{"formula": "Cs2K2AuBi", "sg": "Pmn21", "xc": "r²SCAN+rVV10", "net spin moment [μ_B/atom]": 0.00}
{"formula": "Ti2CAs", "sg": "#194", "xc": "r2SCAN meta-GGA", "net spin moment [μ_B/atom]": 0.00}
{"formula": "CrCoCsCl6", "sg": "#216", "xc": "r2SCAN meta-GGA", "net spin moment [μ_B/atom]": 0.67}
{"formula": "WTeS", "sg": "#160", "xc": "r²SCAN+D4", "net spin moment [μ_B/atom]": 0.00}
{"formula": "In4Zr", "sg": "#63", "xc": "r2SCAN meta-GGA", "net spin moment [μ_B/atom]": 0.00}
{"formula": "NiAg2F4", "sg": "#139", "xc": "r²SCAN+rVV10", "net spin moment [μ_B/atom]": 0.00}
{"formula": "ZnSc5Sb3", "sg": "#193", "xc": "DFT (PBEsol)", "remark": "the magnetic order is undecided", "net spin moment [μ_B/atom]": 0.07}
{"formula": "IrHf6As2", "sg": "#189", "xc": "r2SCAN meta-GGA", "net spin moment [μ_B/atom]": 0.00}